Simulation summary

DFT-HSE06 gives Be$_7$Zn$_7$Se$_{10}$S$_4$ (space group Cc, #9) a calculated electronic band gap of 3.64 eV.